Q: What does r2SCAN+SOC give for Mo4Se6TeS (space group P1) (remark: doubtful: it includes the strain energy of another functional's geometry)?
A: The mixing enthalpy with respect to P-1 Mo2Se3Te and P-1 Mo2Se3S is 1.579 meV atom⁻¹.